Calculated properties

We ran LDA on monoclinic AlGa₃PAsSb₂ (Pm, #6) and found that its ΔH_mix relative to Ga₄PAsSb₂ (Amm2) and Al₄PAsSb₂ (Amm2) is 2.978 meV per atom.